First-principles data

compound; system; theory; remark; result
self-trapped holes (a peroxide at charge +2) in amorphous Ga-Zn oxide (Ga:Zn = 2:1); on atoms within a few Å of an O site at the top of the valence band, originally bonded to Ga at 1.85 Å, Zn at 1.91 Å, Zn at 1.94 Å; HSE; "a learned potential made the glass; not checked against measurements, and a related check on crystals missed; one site in one model"; "transition level below conduction band (+2/0) 2.74 eV; transition level above valence band (+2/0) 0.57 eV"
pristine surface of amorphous InGaZnO4; "surface Ga atom (bonded to 4 O; 1.2 Å below the surface's top heavy atom; one of 4 alike)"; PBEsol ΔSCF on r2SCAN+rVV10 geometries; "its lab check passed, but had no case like this; one small patch, and a learned potential made the glass"; core-level Ga 2p3/2 binding-energy shift (relative to the substrate's own line) 0.23 eV